First-principles data

amorphous Si0.71La0.21B0.08O0.46N0.93 by r2SCAN+rVV10 (remark: a learned potential made the glass) -> mass per unit volume 3.761 g/cm^3, Young modulus 141 GPa, mean number of nearest neighbours around a cation 4.52, average bond length 1.980 Å, formation energy E_f -1.81 eV per atom
amorphous In2O3–GeO2 (73.9 mol% In2O3, 26.1 mol% GeO2) by r2SCAN+rVV10 (remark: a learned potential made the glass) -> mass per unit volume 6.533 g/cm^3, Young modulus 106 GPa, mean number of nearest neighbours around a cation 5.50, average bond length 2.116 Å, formation energy E_f -1.78 eV per atom
amorphous In61Sn27Ga12 oxide by r2SCAN+rVV10 (remark: a learned potential made the glass) -> mass per unit volume 6.629 g/cm^3, Young modulus 104 GPa, mean number of nearest neighbours around a cation 5.61, average bond length 2.110 Å, formation energy E_f -1.80 eV per atom
amorphous TiO2–SiO2–HfO2 (53 mol% TiO2, 38 mol% SiO2, 9 mol% HfO2) by r2SCAN+rVV10 (remark: a learned potential made the glass) -> mass per unit volume 3.586 g/cm^3, Young modulus 82.5 GPa, mean number of nearest neighbours around a cation 4.83, average bond length 1.833 Å, formation energy E_f -3.17 eV per atom